DFT results

formula & symmetry & case & functional & remark & result \\
\hline
gas-phase reaction MoHCl3(PMe3)2 → MoCl2(PMe3)2 + HCl & - & - & ωB97M-V//PBE0-D3(BJ) & not checked against measurements; a ground state's spin is unsure & reaction enthalpy at 298 K 144.2 kJ/mol; Gibbs energy of reaction at 298 K and 1 bar 94 kJ/mol; Gibbs energy of reaction at 500 K and 1 bar 61 kJ/mol; Gibbs energy of reaction at 700 K and 1 bar 30 kJ/mol \\
4H-SiC & P63mc & N on C's site next to interstitial N, 4H polytype, charge +1, spin 1/2, on the quasi-cubic site of C, about Cs symmetry, nucleus: Si with 4 C at 1.80 to 1.88 Å, 1.8 Å from the atom with the most spin, mean of 2 alike & DFT-HSE06 & the isotropic part lacks core polarization & isotropic ²⁹Si hyperfine coupling a 34.4 MHz; axial ²⁹Si hyperfine coupling b (A∥ = a + 2b) 0.95 MHz \\
aqueous conversion of [La(NH2OH)(H2O)7]³⁺ (dodecahedral, singlet, ligand bound by 1 O on N, protonated at amine N) to [La(NH2OH)(H2O)8]³⁺ (capped square antiprismatic, singlet, ligand bound by 1 O on NH, protonated at coordinated O on N) & - & balanced by liquid water; ligand, in any protonation state: hydroxylamine & PBE0-D3(BJ)/SMD//B3LYP-D4 with no outer waters & not checked against measurements & standard Gibbs energy change at 25 °C 5.3 kJ/mol \\
amorphous SiO2 with 4.1×10¹⁴ OH/cm² & - & reaction O-H* + Ru(C6H6)(chd) → O-Ru(C6H6)(chd·H)* (Ru(C6H6)(chd) = (benzene)(1,3-cyclohexadiene)ruthenium) at a full inhibitor layer of bis(dimethylamino)dimethylsilane (bound by SiMe2(NMe2)2 + H* → SiC4H12N* + C2H7N; 2.1 per nm²), surface cell area 1.45 nm², p = 10 Pa & transition-state theory on rev-vdW-DF2//r2SCAN+rVV10 & not checked against measurements; one patch of a glass that a learned potential made; the slab has a lower form; with estimated vibrations & Arrhenius activation energy of the reaction from the adsorbed state (250 °C) 2.21 eV; log10 of the rate constant of the reaction from the adsorbed state in s⁻¹ (250 °C) -8.8; log10 of the reverse rate constant in s⁻¹ (250 °C) 7.3; log10 of the forward rate per site in s⁻¹, ignoring the reverse reaction (250 °C) -16.9 \\
anatase TiO2 with 1 B for Ti and 1 Ta for Ti in 8 formula units & - & lowest arrangement found, stress-free, space group P1, the ideal anatase cell's axes a ≤ b & DFT (LDA) & the same calculation in PBEsol on the r2SCAN+rVV10 structure missed its lab check & optical permittivity along a 5.86; optical permittivity along b 6.22; optical permittivity along c 5.64 \\
neutral Be atom interacting with a neutral Mg atom in vacuum & - & lowest electronic state found, interaction energy divided by the bare nuclear Coulomb repulsion & scalar-relativistic r2SCAN & not checked against measurements & screening function (1.2 Å apart) 0.0203; screening function (1.3 Å apart) 0.0171; screening function (1.4 Å apart) 0.0145; screening function (1.5 Å apart) 0.0122; screening function (1.6 Å apart) 0.00967; screening function (1.8 Å apart) 0.00570 \\
neutral Sb atom interacting with a neutral Ba atom in vacuum & - & lowest potential curve found, separated-atom asymptote set to zero & scalar-relativistic Hartree-Fock & not checked against measurements & interaction energy (0.35 Å apart) 10160.9 eV; interaction energy (0.4 Å apart) 7113.0 eV; interaction energy (0.45 Å apart) 5105.5 eV; interaction energy (0.5 Å apart) 3761.5 eV; interaction energy (0.6 Å apart) 2092.6 eV; interaction energy (0.7 Å apart) 1260.9 eV \\
gaseous Ir(OMe)2⁺ & - & cation of: dimethoxoiridium & ωB97M-V//ωB97X-D3(BJ) & - & ground-state spin multiplicity 1 \\
amorphous Ga-Zn mixed oxide with a molar Ga-to-Zn ratio of 2:1 & - & Zn atom (bonded to 4 O at 2.01 to 2.04 Å), pristine, quenched model 2 & r2SCAN with semicore states & such values missed their lab check; a learned potential made the glass & quadrupole coupling C_Q of ⁶⁷Zn 28.1 MHz \\
C2H4* → CH2CH* + H* on Ir(111) already carrying 3.9 × 10¹⁴ CH3C/cm² & - & cell cross-section 1.03 nm^2 & RPBE//rev-vdW-DF2 & not checked against measurements & reaction energy (each species adsorbed separately) -0.02 eV \\
atomic I adsorbed on hydroxylated α-Al2O3(0001), with 15.3 bridging OH per nm² & - & coverage 0.73 per nm² & r2SCAN+rVV10 & not checked against measurements & adsorption energy (negative if bound) -0.86 eV; adsorption energy (against half a free I2 molecule) 0.18 eV \\
bare Si(100), with buckled dimers (p(2×2)) & - & reaction GeH4 → GeH3* + H*, 1.18 nm² cell & r2SCAN+rVV10 & not checked against measurements & reaction energy (from the separated reactants to the adsorbed products) -2.37 eV \\
interstitial H at the coincidence interface of tetragonal MoSi2(110) with Ti-terminated TiN(111) & - & Γ = 1/0.71 atoms/nm², 4:9 interface supercell, twisted by 0.1°, TiN lattice strained 0.9% and 0.6% & RPBE & the same calculation in r2SCAN missed its lab check; an idealized interface, with no sites tried inside the TiN; the conductor would break within itself first & Rice-Wang change in the work of separation per solute atom (negative if embrittling) (solute on the TiN fracture surface) -1.20 eV \\
Cu (111), bare & - & bis(hexafluoroacetylacetonato)copper adsorbed, simulation cell cross-section 1.48 nm² & r2SCAN+rVV10 & a lower, reacted state exists; the adsorbed molecule has a nearly broken bond & change in the cell's dipole moment on adsorption (positive if its positive end points outward) -0.21 e Å; change in work function on adsorption 0.25 eV; zero-point correction to the adsorption energy -0.10 eV; harmonic entropy of adsorption (250 °C, 1 bar) -168 J/(mol K) \\
fluorinated monoclinic HfO2(001), with 7.6 bridging F per nm², after adsorbing 3.8 HF per nm² & - & 1.05 nm² cell & r2SCAN+rVV10 & from a provisional projection; the starting surface has a lower form & mean ICOHP of the intact back bonds to F, O before the modification (surface Hf bonded to 1 F of the added atoms) -5.07 eV; mean ICOHP of the intact back bonds to F, O after the modification (surface Hf bonded to 1 F of the added atoms) -4.20 eV \\
Ru2Al3 & I4/mmm, tetragonal & (001) surface orientation, in-plane transport direction orthogonal to [100], no grain boundaries, purely diffuse surface scattering & r2SCAN + a Boltzmann size-effect model & not checked against measurements; its bulk resistivity comes from a calculation that missed its lab check & thin-film resistivity at 295 K (5 nm thick) 11.2 μΩ cm; thin-film resistivity at 295 K (10 nm thick) 8.80 μΩ cm; thin-film resistivity at 295 K (20 nm thick) 7.50 μΩ cm \\